| crystal | symmetry | case | theory | remark | result |
|---|---|---|---|---|---|
| beta-silicon carbide | - | hydrogen interstitial next to carbon on the silicon site, 3C polytype, charge 0, C3v symmetry, local vibrational mode: the 5th highest of 5, mostly of atoms other than the defect's H and C, in a phonon gap | r²SCAN | - | share of the mode's kinetic energy (on a C 1.10 Å from the defect's H) 0.51; share of the mode's kinetic energy (on a nearby Si, the highest in share of 3 such) 0.07; share of the mode's kinetic energy (on a nearby Si, the 2nd highest in share of 3 such) 0.06; share of the mode's kinetic energy (on a nearby Si, the 3rd highest in share of 3 such) 0.06; share of the mode's kinetic energy (on the defect's C) 0.04; share of the mode's kinetic energy (on the defect's H) 0.04 |
| wurtzite gallium nitride | No. 186 | beryllium interstitial next to an arsenic dopant on a nitrogen site, charge +2, Cs symmetry, local vibrational mode: the highest of 7 | r²SCAN | may lie within the host's longitudinal optical band | share of the mode's kinetic energy (on the defect's Be) 0.48; share of the mode's kinetic energy (on an N 1.71 Å from the defect's Be, the highest in share of 3 such) 0.07; share of the mode's kinetic energy (on an N 1.71 Å from the defect's Be, the 2nd highest in share of 3 such) 0.07; share of the mode's kinetic energy (on an N 1.71 Å from the defect's Be, the 3rd highest in share of 3 such) 0.03; angle of the motion from the c axis (for the defect's Be) 81 degrees |
| zincblende gallium arsenide | - | tin dopant on a gallium site next to a carbon dopant on an arsenic site, charge 0, C3v symmetry, local vibrational mode: the highest of 2, 2-fold degenerate | r²SCAN | - | share of the mode's kinetic energy (on the defect's C) 0.94 |
| cubic boron arsenide | - | hydrogen interstitial next to arsenic on the boron site, charge -1, C3v symmetry, local vibrational mode: the 2nd highest of 2, a bend or wag of H across its bond to As, 2-fold degenerate | r²SCAN | - | share of the mode's kinetic energy (on the defect's H) 0.99 |
| m-hafnium oxide | - | hydrogen interstitial next to a niobium dopant on a hafnium site, charge -1, C1 symmetry, local vibrational mode: the highest of 3, mainly a stretch of Nb-H | r²SCAN | - | share of the mode's kinetic energy (on the defect's H) 0.98 |
| zincblende Si0.5Ge0.5 | - | phosphorus dopant on a germanium site next to a gallium dopant on a silicon site, an ordered alloy, charge 0, C3v symmetry, local vibrational mode: the 3rd highest of 4, mostly of atoms other than the defect's P, 2-fold degenerate, in a phonon gap | r²SCAN | - | share of the mode's kinetic energy (on a Ga 2.44 Å from the defect's P) 0.51; share of the mode's kinetic energy (on a nearby Ge, the highest in share of 3 such) 0.13; share of the mode's kinetic energy (on a nearby Ge, the 2nd highest in share of 3 such) 0.13; share of the mode's kinetic energy (on a nearby Ge, the 3rd highest in share of 3 such) 0.13 |
| C-type scandium oxide | - | hydrogen interstitial next to a vacant scandium site, charge 0, C1 symmetry, local vibrational mode: the 3rd highest of 4, mainly a stretch of O-O | r²SCAN | - | share of the mode's kinetic energy (on an O 1.50 Å from the defect's O) 0.50; share of the mode's kinetic energy (on the defect's O) 0.49; angle of the motion from a ⟨110⟩ direction (for the defect's O) 8 degrees |
| ordered Hf0.5Zr0.5O2 | No. 7 | silicon dopant on a hafnium site next to a gallium dopant on a hafnium site, polar orthorhombic phase, Hf and Zr in alternate (001) planes, charge -1, C1 symmetry, local vibrational mode: the 3rd highest of 3 | r²SCAN | - | share of the mode's kinetic energy (on the defect's Si) 0.38; share of the mode's kinetic energy (on an O 1.66 Å from the defect's Si, the higher in share of 2 such) 0.35; share of the mode's kinetic energy (on an O 1.68 Å from the defect's Si) 0.08; share of the mode's kinetic energy (on an O 1.66 Å from the defect's Si, the lower in share of 2 such) 0.06 |
| zinc-blende InP | F-43m | N on P's site next to Si on In's site, charge +1, C3v symmetry, local vibrational mode: the 4th highest of 6, mostly of atoms other than the defect's Si and N, 2-fold degenerate, in a phonon gap | r²SCAN | - | share of the mode's kinetic energy (on a P 2.37 Å from the defect's Si, the highest in share of 3 such) 0.27; share of the mode's kinetic energy (on a P 2.37 Å from the defect's Si, the 2nd highest in share of 3 such) 0.27; share of the mode's kinetic energy (on a P 2.37 Å from the defect's Si, the 3rd highest in share of 3 such) 0.26; share of the mode's kinetic energy (on the defect's N) 0.03 |
| zincblende aluminum arsenide | - | hydrogen interstitial next to a carbon dopant on an arsenic site, charge 0, C3v symmetry, local vibrational mode: the 8th highest of 9, mostly of atoms other than the defect's H and C, in a phonon gap | r²SCAN | - | share of the mode's kinetic energy (on an Al 2.02 Å from the defect's C, the highest in share of 3 such) 0.25; share of the mode's kinetic energy (on an Al 2.02 Å from the defect's C, the 2nd highest in share of 3 such) 0.25; share of the mode's kinetic energy (on an Al 2.02 Å from the defect's C, the 3rd highest in share of 3 such) 0.24; share of the mode's kinetic energy (on a nearby As, the highest in share of 3 such) 0.04; share of the mode's kinetic energy (on a nearby As, the 2nd highest in share of 3 such) 0.04; share of the mode's kinetic energy (on a nearby As, the 3rd highest in share of 3 such) 0.04 |
| beta-Si3N4 | P63/m | B on Si's site next to P on Si's site, charge +1, C1 symmetry, local vibrational mode: the 2nd highest of 2 found about its light atoms, in a phonon gap | r²SCAN | the defect has a further local mode, which wasn't calculated; may lie within the host's longitudinal optical band | share of the mode's kinetic energy (on an N 1.57 Å from the defect's B) 0.05; share of the mode's kinetic energy (on an N 1.67 Å from the defect's P) 0.05 |
| c-indium oxide | - | oxygen interstitial next to a zirconium dopant on an indium site, charge -1, C1 symmetry, local vibrational mode: the 2nd highest of 5 | r²SCAN | - | share of the mode's kinetic energy (on an O 2.54 Å from the defect's O) 0.35; share of the mode's kinetic energy (on an O 2.50 Å from the defect's O) 0.27; share of the mode's kinetic energy (on the defect's O) 0.11; share of the mode's kinetic energy (on a nearby O) 0.05; share of the mode's kinetic energy (on an O 2.64 Å from the defect's O) 0.04; share of the mode's kinetic energy (on an O 2.46 Å from the defect's O) 0.03 |
| 2H-WSe2 | P63/mmc | N on Se's site next to O on Se's site, 2H polytype, at the measured lattice, charge -1, C3v symmetry, local vibrational mode: the 4th highest of 5, 2-fold degenerate | r²SCAN | - | share of the mode's kinetic energy (on the defect's O) 0.95 |
| diamond-cubic Ge | Fd-3m | Sn on Ge's site next to interstitial Li, at the measured lattice, charge +1, C2v symmetry, local vibrational mode: the highest of 3 | r²SCAN | - | share of the mode's kinetic energy (on the defect's Li) 0.84; share of the mode's kinetic energy (on a Ge 2.53 Å from the defect's Li, the higher in share of 2 such) 0.05; share of the mode's kinetic energy (on a Ge 2.56 Å from the defect's Li) 0.03; share of the mode's kinetic energy (on a Ge 2.53 Å from the defect's Li, the lower in share of 2 such) 0.03; angle of the motion from a ⟨100⟩ direction (for the defect's Li) 7 degrees |